Simulation summary

With r²SCAN+rVV10, we obtain for cubic GaSb(110) covered by cubic CdS(110) a work of separation of 1.19 J/m², a shortest distance across of 2.36 Å and an interface dipole of 0.197 eV.